GeSi3 (P-4m2), W on Si's site, an ordered alloy, on the 1c site with 4 Si neighbours at a mean 2.36 Å; HSE06; d$_{NN}$(W–Si) at q = -1: 2.41 Å; displacement of W from the lattice site in charge state -1: 0.04 Å